Task: estimate the transition-state theory on HSE06-D3(BJ)//r2SCAN+rVV10 with a CCSD(T) cluster correction result for the etch step (*Si)SiF3 + Cl(g) → *Si• + SiClF3(g) (Cl• breaking the last Si-Si back bond; once the site has reacted with 2 F2) on Si(111), with one F on each top Si atom (1.15 nm² cell) (remark: this method missed its lab check on barriers; an adsorbed atom starts beneath the surface; its electronic state is in doubt; semilocal DFT tends to lower or remove radicals' barriers; without the halogen atom's spin-orbit coupling).
Answer: log10 of the rate of crossing the barrier in s⁻¹ (from the gas at 1 Torr, per free site, 25 °C) -2.1, log10 of the rate of crossing the barrier in s⁻¹ (from the gas at 1 Torr, per free site, 250 °C) 0.7 and log10 of the rate of crossing the barrier in s⁻¹ (from the gas at 1 Torr, per free site, 600 °C) 2.2

Q: What does transition-state theory on r2SCAN+rVV10 give for the reaction O-H* + InMe3 → O-InMe2* + CH4 (first ligand exchange) on α-Al₂O₃(0001) hydroxylated to 5.1 terminal OH/nm² and 5.1 bridging OH/nm² (1.37 nm² cell) (remark: this method missed its lab check on barriers)?
A: The log10 of the rate of crossing the barrier in s⁻¹ (from the gas at 1 Torr, per free site, 200 °C) is 4.0, the log10 of the rate of crossing the barrier in s⁻¹ (from the gas at 1 Torr, per free site, 300 °C) is 3.2, the log10 of the rate of crossing the barrier in s⁻¹ (from the gas at 1 Torr, per free site, 400 °C) is 2.7, the log10 of the rate constant of crossing the barrier in s⁻¹ (from the adsorbed state, 100 °C) is 6.7, the log10 of the rate constant of crossing the barrier in s⁻¹ (from the adsorbed state, 200 °C) is 7.9 and the log10 of the rate constant of crossing the barrier in s⁻¹ (from the adsorbed state, 300 °C) is 8.7.

Task: estimate the transition-state theory on rev-vdW-DF2//r2SCAN+rVV10 result for the etch step (*O)SiF3 + Cl2(g) → *OCl + SiClF3(g) (Cl2 breaking the last Si-O back bond; once the site has reacted with 2 HF) on α-SiO₂ (cristobalite) (101) functionalized with 4.9 NH₂ groups per nm² (1.63 nm² cell) (remark: r2SCAN+rVV10 missed its lab check on barriers; a lower path may exist; the surface is metastable, as it has a lower form).
Answer: log10 of the rate of crossing the barrier in s⁻¹ (from the gas at 1 Torr, per free site, 25 °C) -40.5, log10 of the rate of crossing the barrier in s⁻¹ (from the gas at 1 Torr, per free site, 250 °C) -22.3, log10 of the rate of crossing the barrier in s⁻¹ (from the gas at 1 Torr, per free site, 600 °C) -12.5, log10 of the rate constant of crossing the barrier in s⁻¹ (from the adsorbed state, 25 °C) -38.9, log10 of the rate constant of crossing the barrier in s⁻¹ (from the adsorbed state, 250 °C) -17.0 and log10 of the rate constant of crossing the barrier in s⁻¹ (from the adsorbed state, 600 °C) -5.4

Task: estimate the transition-state theory on RPBE//r2SCAN+rVV10 result for the reaction N-SiH(NMe2)2* + NH2 → N-SiH(NMe2)(NMeCH2)* + NH3 (hydrogen abstraction by a radical; following N-H* + SiH(NMe2)3 → N-SiH(NMe2)2* + HNMe2; the grafted Si is bonded to one NH of the surface) on (0001)-oriented beta-Si₃N₄ with surface concentrations of 6.0 NH₂/nm2 and 6.0 NH/nm2 (1.50 nm² cell) (remark: not checked against measurements; a lower path may exist).
Answer: log10 of the rate of crossing the barrier in s⁻¹ (from the gas at 1 Torr, per free site, 100 °C) 4.0, log10 of the rate of crossing the barrier in s⁻¹ (from the gas at 1 Torr, per free site, 200 °C) 3.9, log10 of the rate of crossing the barrier in s⁻¹ (from the gas at 1 Torr, per free site, 300 °C) 3.8 and log10 of the rate of crossing the barrier in s⁻¹ (from the gas at 1 Torr, per free site, 400 °C) 3.8

Q: What does transition-state theory on r2SCAN+rVV10 give for the reaction SnH4(g) → SnH3* + H* (dissociative adsorption; SnH3 goes to the Ge rest atom and H to the Ge adatom) at an adatom and the nearest rest atom (bare Ge and bare Ge) on clean Ge(111) 2×2 surface with Ge adatoms (1.66 nm² cell) (remark: this method missed its lab check on barriers; a barrierless path may exist; a lower path may exist)?
A: The log10 of the rate of crossing the barrier in s⁻¹ (from the gas at 1 Torr, per free site, 300 °C) is 0.6, the log10 of the rate of crossing the barrier in s⁻¹ (from the gas at 1 Torr, per free site, 400 °C) is 0.8, the log10 of the rate of crossing the barrier in s⁻¹ (from the gas at 1 Torr, per free site, 500 °C) is 1.0, the log10 of the rate constant of crossing the barrier in s⁻¹ (from the adsorbed state, 300 °C) is 7.4, the log10 of the rate constant of crossing the barrier in s⁻¹ (from the adsorbed state, 400 °C) is 7.9 and the log10 of the rate constant of crossing the barrier in s⁻¹ (from the adsorbed state, 500 °C) is 8.3.

Task: estimate the transition-state theory on rev-vdW-DF2//r2SCAN+rVV10 result for the etch step (*Si)2SiCl2 + HCl(g) → (*Si)SiCl3 + *SiH (HCl breaking the Si-Si back bond; once the site has reacted with 1 Cl2) on Si0.5Ge0.5(100)-(2×1), with one Cl on each dimer atom (at the Si that starts bonded to Cl at 2.04, Cl at 2.06, Si at 2.33 and Si at 2.33 Å, whose 2.33 Å bond breaks, 1.22 nm² cell) (remark: r2SCAN+rVV10 missed its lab check on barriers; includes the strain of a crowded layer; one random arrangement of the alloy).
Answer: log10 of the rate of crossing the barrier in s⁻¹ (from the gas at 1 Torr, per free site, 25 °C) -23.0, log10 of the rate of crossing the barrier in s⁻¹ (from the gas at 1 Torr, per free site, 250 °C) -12.1, log10 of the rate of crossing the barrier in s⁻¹ (from the gas at 1 Torr, per free site, 600 °C) -6.2, log10 of the rate constant of crossing the barrier in s⁻¹ (from the adsorbed state, 25 °C) -16.5 and log10 of the rate constant of crossing the barrier in s⁻¹ (from the adsorbed state, 250 °C) -4.7

Task: estimate the transition-state theory on HSE06-D3(BJ)//r2SCAN+rVV10 result for the reaction N2H4(g) + H* → N2H3* + H2(g) (exchange with a surface group; the molecule's H atom bonds to the surface group's H atom, and the rest of the molecule stays on the surface) at a surface Al atom on otherwise bare AlN(112̄0) surface (1.07 nm² cell) (remark: not checked against measurements; the barrier may be largely the molecule's release from another site).
Answer: log10 of the rate of crossing the barrier in s⁻¹ (from the gas at 1 Torr, per free site, 1350 °C) 4.5, log10 of the rate of crossing the barrier in s⁻¹ (from the gas at 1 Torr, per free site, 1600 °C) 4.2, log10 of the rate constant of crossing the barrier in s⁻¹ (from the adsorbed state, 1100 °C) 8.7, log10 of the rate constant of crossing the barrier in s⁻¹ (from the adsorbed state, 1350 °C) 9.5 and log10 of the rate constant of crossing the barrier in s⁻¹ (from the adsorbed state, 1600 °C) 10.1

Q: What does transition-state theory on HSE06-D3(BJ)//r2SCAN+rVV10 give for the reaction NH3(g) → NH2* + H* (dissociative adsorption; NH2 goes to the In atom and H to the As atom) at two bonded surface atoms (bare In and bare As) on clean InAs(110) (1.57 nm² cell) (remark: r2SCAN+rVV10 missed its lab check on barriers)?
A: The log10 of the rate of crossing the barrier in s⁻¹ (from the gas at 1 Torr, per free site, 400 °C) is -4.3, the log10 of the rate of crossing the barrier in s⁻¹ (from the gas at 1 Torr, per free site, 550 °C) is -2.9, the log10 of the rate of crossing the barrier in s⁻¹ (from the gas at 1 Torr, per free site, 700 °C) is -1.9, the log10 of the rate constant of crossing the barrier in s⁻¹ (from the adsorbed state, 400 °C) is -2.1, the log10 of the rate constant of crossing the barrier in s⁻¹ (from the adsorbed state, 550 °C) is 0.7 and the log10 of the rate constant of crossing the barrier in s⁻¹ (from the adsorbed state, 700 °C) is 2.7.

Q: What does transition-state theory on HSE06-D3(BJ)//r2SCAN+rVV10 give for the reaction Ge2H6(g) + Cl* → GeH3* + GeH3Cl(g) (exchange with a surface group; the two bonds swap partners) at a surface Sn atom next to Ge on Ge(001)-(2×1):Cl (2.56 nm² cell) (remark: not checked against measurements; other bonds change too)?
A: The log10 of the rate of crossing the barrier in s⁻¹ (from the gas at 1 Torr, per free site, 300 °C) is -9.1, the log10 of the rate of crossing the barrier in s⁻¹ (from the gas at 1 Torr, per free site, 400 °C) is -7.3, the log10 of the rate of crossing the barrier in s⁻¹ (from the gas at 1 Torr, per free site, 500 °C) is -5.9, the log10 of the rate constant of crossing the barrier in s⁻¹ (from the adsorbed state, 300 °C) is -0.7, the log10 of the rate constant of crossing the barrier in s⁻¹ (from the adsorbed state, 400 °C) is 1.5 and the log10 of the rate constant of crossing the barrier in s⁻¹ (from the adsorbed state, 500 °C) is 3.2.

Task: estimate the transition-state theory on ωB97M-V//r2SCAN+rVV10 result for the reaction O-SnBr3* + H2O → O-SnBr2(OH)* + HBr (co-reactant's ligand exchange; following O-H* + SnBr4 → O-SnBr3* + HBr; the grafted Sn is bonded to one O and one OH of the surface) on hydroxylated bixbyite In₂O₃(111), OH_br density = 3.4 nm⁻² (br = bridging) (1.78 nm² cell) (remark: r2SCAN+rVV10 missed its lab check on barriers; a higher saddle may lie on the way; a lower path may exist; the barrier may be largely the molecule's release from another site; the products lie above the transition state).
Answer: log10 of the rate of crossing the barrier in s⁻¹ (from the gas at 1 Torr, per free site, 200 °C) -1.3, log10 of the rate of crossing the barrier in s⁻¹ (from the gas at 1 Torr, per free site, 300 °C) -0.5, log10 of the rate of crossing the barrier in s⁻¹ (from the gas at 1 Torr, per free site, 400 °C) 0.1, log10 of the rate constant of crossing the barrier in s⁻¹ (from the adsorbed state, 100 °C) -4.9, log10 of the rate constant of crossing the barrier in s⁻¹ (from the adsorbed state, 200 °C) -0.9 and log10 of the rate constant of crossing the barrier in s⁻¹ (from the adsorbed state, 300 °C) 1.7

Q: What does transition-state theory on rev-vdW-DF2//r2SCAN+rVV10 give for the ligand transfer O* + SOBr2 → O-SOBr* + Br*, which hands Br to a top Mo atom (originally bonded to 6 O) on bare α-MoO3(010) (1.29 nm² cell) (remark: not checked against measurements; a higher saddle may lie on the way; a lower path may exist; the slab may be too thin)?
A: The log10 of the rate of crossing the barrier in s⁻¹ (from the gas at 1 Torr, per free site, 150 °C) is -16.6, the log10 of the rate of crossing the barrier in s⁻¹ (from the gas at 1 Torr, per free site, 250 °C) is -13.4, the log10 of the rate of crossing the barrier in s⁻¹ (from the gas at 1 Torr, per free site, 350 °C) is -11.3, the log10 of the rate constant of crossing the barrier in s⁻¹ (from the adsorbed state, 150 °C) is -7.0, the log10 of the rate constant of crossing the barrier in s⁻¹ (from the adsorbed state, 250 °C) is -3.4 and the log10 of the rate constant of crossing the barrier in s⁻¹ (from the adsorbed state, 350 °C) is -0.9.

Q: What does transition-state theory on HSE06-D3(BJ)//r2SCAN+rVV10 give for the ligand transfer F* + GeCl4 → Cl* + GeFCl3, which hands Cl to the added Al atom (originally bonded to 5 F) on alpha-AlF₃ (011̄2) slab with one surplus AlF₃ formula unit on the surface (1.92 nm² cell) (remark: r2SCAN+rVV10 missed its lab check on barriers; a higher saddle may lie on the way; a lower path may exist; the barrier may be largely the molecule's release from another site; the products lie above the transition state)?
A: The log10 of the rate of crossing the barrier in s⁻¹ (from the gas at 1 Torr, per free site, 150 °C) is -6.9, the log10 of the rate of crossing the barrier in s⁻¹ (from the gas at 1 Torr, per free site, 250 °C) is -5.2, the log10 of the rate of crossing the barrier in s⁻¹ (from the gas at 1 Torr, per free site, 350 °C) is -4.0, the log10 of the rate constant of crossing the barrier in s⁻¹ (from the adsorbed state, 150 °C) is -2.4, the log10 of the rate constant of crossing the barrier in s⁻¹ (from the adsorbed state, 250 °C) is 0.6 and the log10 of the rate constant of crossing the barrier in s⁻¹ (from the adsorbed state, 350 °C) is 2.7.

Q: What does transition-state theory on RPBE//r2SCAN+rVV10 give for the etch step CF3I(g) → CF3 (on 2 Mg and 1 O) + I (on 2 Mg), with the surface's Mg-O parted (CF3I breaking its C-I bond) on bare MgO(100) (1.41 nm² cell) (remark: not checked against measurements; a lower path may exist)?
A: The log10 of the rate of crossing the barrier in s⁻¹ (from the gas at 1 Torr, per free site, 25 °C) is -42.0, the log10 of the rate of crossing the barrier in s⁻¹ (from the gas at 1 Torr, per free site, 250 °C) is -23.4 and the log10 of the rate of crossing the barrier in s⁻¹ (from the gas at 1 Torr, per free site, 600 °C) is -13.3.

Q: What does transition-state theory on ωB97M-V//r2SCAN+rVV10 give for the ligand transfer O* + CF4 → O-CF3* + F*, which hands F to a top Sn atom (originally bonded to 5 O) on bare rutile SnO2(110) (1.29 nm² cell) (remark: not checked against measurements; sensitive to the slab's thickness)?
A: The log10 of the rate of crossing the barrier in s⁻¹ (from the gas at 1 Torr, per free site, 150 °C) is -16.4, the log10 of the rate of crossing the barrier in s⁻¹ (from the gas at 1 Torr, per free site, 250 °C) is -12.8, the log10 of the rate of crossing the barrier in s⁻¹ (from the gas at 1 Torr, per free site, 350 °C) is -10.3, the log10 of the rate constant of crossing the barrier in s⁻¹ (from the adsorbed state, 150 °C) is -11.3, the log10 of the rate constant of crossing the barrier in s⁻¹ (from the adsorbed state, 250 °C) is -6.8 and the log10 of the rate constant of crossing the barrier in s⁻¹ (from the adsorbed state, 350 °C) is -3.7.

Q: What does transition-state theory on RPBE//r2SCAN+rVV10 give for the reaction ZnEt2 → ZnEt* + Et* (dissociative adsorption) on bare Ag(111) surface (1.15 nm² cell) (remark: r2SCAN+rVV10 missed its lab check on barriers)?
A: The log10 of the rate of crossing the barrier in s⁻¹ (from the gas at 1 Torr, per free site, 200 °C) is -8.2, the log10 of the rate of crossing the barrier in s⁻¹ (from the gas at 1 Torr, per free site, 300 °C) is -6.6 and the log10 of the rate of crossing the barrier in s⁻¹ (from the gas at 1 Torr, per free site, 400 °C) is -5.4.

Q: What does transition-state theory on rev-vdW-DF2//r2SCAN+rVV10 give for the reaction OH* + MeOH → OMe* + H2O (surface group's replacement) on hydroxylated anatase TiO₂(001) with 4.7 terminal OH/nm² (1.28 nm² cell) (remark: not checked against measurements; the products lie above the transition state)?
A: The log10 of the rate of crossing the barrier in s⁻¹ (from the gas at 1 Torr, per free site, 100 °C) is 4.7, the log10 of the rate of crossing the barrier in s⁻¹ (from the gas at 1 Torr, per free site, 200 °C) is 4.0, the log10 of the rate of crossing the barrier in s⁻¹ (from the gas at 1 Torr, per free site, 300 °C) is 3.6, the log10 of the rate of crossing the barrier in s⁻¹ (from the gas at 1 Torr, per free site, 400 °C) is 3.3, the log10 of the rate constant of crossing the barrier in s⁻¹ (from the adsorbed state, 100 °C) is 6.5 and the log10 of the rate constant of crossing the barrier in s⁻¹ (from the adsorbed state, 200 °C) is 7.8.

Task: estimate the transition-state theory on rev-vdW-DF2//r2SCAN+rVV10 result for the reaction N2H4(g) → NH2* + NH2* (dissociative adsorption; NH2 goes to the Ga atom and NH2 to the N atom) at two top atoms that face each other across a trough (bare Ga and bare N) on unpassivated clean GaN(101̄0) surface (1.32 nm² cell) (remark: r2SCAN+rVV10 missed its lab check on barriers).
Answer: log10 of the rate of crossing the barrier in s⁻¹ (from the gas at 1 Torr, per free site, 700 °C) 0.5, log10 of the rate of crossing the barrier in s⁻¹ (from the gas at 1 Torr, per free site, 900 °C) 0.9, log10 of the rate of crossing the barrier in s⁻¹ (from the gas at 1 Torr, per free site, 1100 °C) 1.2, log10 of the rate constant of crossing the barrier in s⁻¹ (from the adsorbed state, 700 °C) 2.9, log10 of the rate constant of crossing the barrier in s⁻¹ (from the adsorbed state, 900 °C) 4.9 and log10 of the rate constant of crossing the barrier in s⁻¹ (from the adsorbed state, 1100 °C) 6.4

Q: What does transition-state theory on RPBE//r2SCAN+rVV10 give for the reaction H2Se(g) → SeH* + H* (dissociative adsorption; SeH goes to the In atom and H to the P atom) at two bonded surface atoms (bare In and bare P) on clean InP(110) (1.47 nm² cell) (remark: r2SCAN+rVV10 missed its lab check on barriers)?
A: The log10 of the rate of crossing the barrier in s⁻¹ (from the gas at 1 Torr, per free site, 400 °C) is 0.5, the log10 of the rate of crossing the barrier in s⁻¹ (from the gas at 1 Torr, per free site, 550 °C) is 0.9, the log10 of the rate of crossing the barrier in s⁻¹ (from the gas at 1 Torr, per free site, 700 °C) is 1.2, the log10 of the rate constant of crossing the barrier in s⁻¹ (from the adsorbed state, 400 °C) is 9.0, the log10 of the rate constant of crossing the barrier in s⁻¹ (from the adsorbed state, 550 °C) is 9.8 and the log10 of the rate constant of crossing the barrier in s⁻¹ (from the adsorbed state, 700 °C) is 10.3.

Task: estimate the transition-state theory on RPBE//r2SCAN+rVV10 result for the reaction NH3(g) + CH3* → NH2* + CH4(g) (exchange with a surface group; the molecule's H atom bonds to the surface group's C atom, and the rest of the molecule stays on the surface) at a surface In atom on otherwise adsorbate-free InN(112̄0) surface (a neighbouring N bears H, 1.40 nm² cell) (remark: not checked against measurements).
Answer: log10 of the rate of crossing the barrier in s⁻¹ (from the gas at 1 Torr, per free site, 400 °C) -4.3, log10 of the rate of crossing the barrier in s⁻¹ (from the gas at 1 Torr, per free site, 550 °C) -3.2, log10 of the rate of crossing the barrier in s⁻¹ (from the gas at 1 Torr, per free site, 700 °C) -2.4, log10 of the rate constant of crossing the barrier in s⁻¹ (from the adsorbed state, 400 °C) 0.9, log10 of the rate constant of crossing the barrier in s⁻¹ (from the adsorbed state, 550 °C) 3.1 and log10 of the rate constant of crossing the barrier in s⁻¹ (from the adsorbed state, 700 °C) 4.6